ωB97M-V//ωB97X-D3(BJ) (ωB97X-V for some structures) predicts that the gas-phase silylation MoO2(acac)2 + SiH4 → MoO2(SiH3)(acac) + Hacac (Hacac: acetylacetone (enol), acac: acetylacetonate) has an Eckart tunnelling factor κ at 100 °C for the highest TS of 4.3, an Eckart tunnelling factor κ at 200 °C for the highest TS of 2.2, an Eckart tunnelling factor κ at 300 °C for the highest TS of 1.7 and an Eckart tunnelling factor κ at 400 °C for the highest TS of 1.5.

GGA-PBEsol gives (Ca, Si)-codoped w-AlN with Ca on 8.33% and Si on 8.33% of cation sites (σ = 0, monodomain, single SQS configuration, Al40Ca4Si4N48) (remark: the same calculation in r2SCAN+rVV10 missed its lab check) a piezoelectric strain coefficient d33 of 7.3 pm/V, a piezoelectric strain coefficient d31 of -3.0 pm/V, a piezoelectric strain coefficient d15 of -4.1 pm/V and an effective thin-film piezoelectric constant d33,f, clamped in plane, along c of 5.18 pm/V.